First-principles data

r2SCAN predicts that ZnNi4O5 (No. 12) has a shear elastic modulus of 94 GPa and a Young's modulus of 246 GPa.
r2SCAN gives MnCoB3 (No. 63) a shear elastic modulus of 165 GPa and a Young's modulus of 404 GPa.
r2SCAN predicts that Sc6GeS4 (No. 63) has a shear elastic modulus of 48 GPa and a Young's modulus of 125 GPa.
r2SCAN predicts that pyrite-type CuSe2 has a shear elastic modulus of 29 GPa and a Young's modulus of 77 GPa.
r2SCAN predicts that ZrTi2Ge (No. 86) has a shear elastic modulus of 61 GPa and a Young's modulus of 157 GPa.
r2SCAN gives CsGd2CuTe4 (No. 12) a shear elastic modulus of 17 GPa and a Young's modulus of 43 GPa.
r2SCAN gives Tb2NiGa4Ge2 (No. 139) a shear elastic modulus of 55.1 GPa and a Young's modulus of 137 GPa.
r2SCAN predicts that CaMg2P2 (No. 164) has a shear elastic modulus of 46 GPa and a Young's modulus of 110 GPa.